Q: What does optB88-vdW//rev-vdW-DF2 give for the reaction H2O* + F* → HF* + OH* on Rh(111) precovered with 11.9 F per nm² (1.01 nm² cell) (remark: not checked against measurements; an adsorbed state may be short-lived)?
A: The ΔE of reaction with adsorbates at infinite separation is -0.34 eV.